According to PBEsol, S substituting for N (SN) in trigermanium tetranitride (I-43d, No. 220) (1/16 substitution) (remark: doubtful) has a substitutional energy of 2.78 eV.